DFT results

In6P4SbAs in Cm, +3% biaxial strain in the (010) plane | DFT (LDA) | computed band gap: 0.00 eV
ordered Ga0.25Al0.75P0.5As0.5 in Pmm2 | DFT-HSE06 | computed band gap: 2.11 eV
CaFe3ZnAl in P2/m | r²SCAN+rVV10 | computed band gap: 0.00 eV
NiPd3Si8 in Pm-3m | DFT-HSE06 | computed band gap: 0.00 eV
Hf2PtS6 in P-3m1 | r²SCAN+D3(BJ) | computed band gap: 1.03 eV
WNbGeSi3 in P4/mmm | LDA+SOC | computed band gap: 0.00 eV
CaVZnF6 in P312, +3.6% biaxial strain in the (0001) plane | PBEsol+DMFT | computed band gap: 3.65 eV
Lu2YAlO6 in R-3, on the lattice of La2YAlO6 | mBJ | computed band gap: 5.94 eV
CsTaO3 in Pm-3m | PBE0 | computed band gap: 3.77 eV
ordered Sn0.25Si0.25Ge0.5 in P-4m2 | HISS | computed band gap: 0.88 eV
Cd2Mg3ZnO6 in P1 | DFT-PBEsol | computed band gap: 1.19 eV
brownmillerite-type Sr2In2O5, -1% uniaxial strain along [001] | DFT-HSE06 | computed band gap: 2.29 eV